Within GGA-PBEsol, the (10-10) surface of NbCu2 [P63/mmc] (12.5 Å thick film) is found to have a density of states within about 0.2 eV of the Fermi energy of 1.123 states/eV per atom.

Within HSE, Cs2CaI3Cl [Immm] is found to have a heat of formation of -2.0 eV atom⁻¹.

A neutral Ba-on-Sr antisite in Ba3Sr2Al5Sn [P-6m2] (33-atom cell, from the pure elements) was studied in SevenNet-0 (machine-learned potential), where its formation energy equals 0.0 eV.

LaCoN3 [C2/m] was studied in r²SCAN, where its a-axis length equals 10.71 Å, its length of lattice vector b equals 4.045 Å and its cell parameter along the c axis equals 7.447 Å.

Within r²SCAN, Ti3MnO8 [Cm] (remark: doubtful) is found to have an electron effective mass m* of 0.77 mₑ.

The (11-20) surface of InGa4NAs4 [R3m] (3.9 Å thick film) was studied in HSE, where its valence band maximum below the vacuum level equals 5.8 eV.

Within GGA-PBEsol, the (0 1 0) surface of Cd4HgS4Te [Cm] (6.3 Å thick film) is found to have an E_vac − E_CBM of 4.1 eV.

Sc2W2C3 [C2/m] was studied in LDA, where its density of states within about 0.2 eV of the Fermi energy equals 0.336 states/eV per atom.

Within r²SCAN, a two-dimensional structure of NiNb2S4Se2 [C2/m] (1 ML) is found to have a density of states within about 0.2 eV of the Fermi energy of 0.179 states/eV per atom.

The (11-20) surface of Co3Ag [P-6m2] (3.9 Å film) was studied in r²SCAN, where its net magnetization equals 1.5 μB per atom.

Within r2SCAN+D3(BJ), Ga2AlInSe2S2 [Cm] is found to have a hole effective mass (harmonic mean over directions) of 0.384 mₑ.

The (0001) surface of Ti6Bi2N [P-3m1] (14.4 Å thick film) was studied in HISS (remark: doubtful: it includes the strain energy of another functional's geometry), where its surface energy per unit area equals 1.7 J/m².

The (1 0 0) surface of BaZn2AlGe [I4mm] (13.3 Å thick film) was studied in r2SCAN+SOC, where its surface energy per unit area equals 0.8 J/m².

Ta substituting for W (Ta_{W}) (site 1 of 2) in NbW2MoS8 [P1] (1 in every 6 substituted) was studied in r2SCAN+D3(BJ), where its a-axis length equals 3.229 Å, its length of lattice vector b equals 7.108 Å, its cell parameter along the c axis equals 9.613 Å, its average distance from the impurity site to the 6 nearest atoms equals 2.447 Å and its ΔV_atom/V_atom equals 0.698 %.

Within GGA-PBEsol, a (10-11)-oriented slab of CoPt4 (~7 Å thick ({733} of the parent cubic lattice), outermost Pt replaced by Pd) is found to have a WF of 5.3 eV.

Within r²SCAN, Hg substituting for Ga (Hg_{Ga}) in Ti4GaC2S [P-6m2] (1 in every 4 substituted) is found to have a substitutional energy of 0.8 eV.